DFT results

At the r2SCAN+rVV10 level, initially clean Au(111) after adsorption of 20.6 F atoms per nm² (0.87 nm² cell) (remark: a rebuilt layer, which a real surface needn't reach; from a provisional projection) shows a mean F-Au ICOHP (added F bonded to 1 Au) of -3.48 eV and a mean F-Au bond order ICOBI (added F bonded to 1 Au) of 0.49.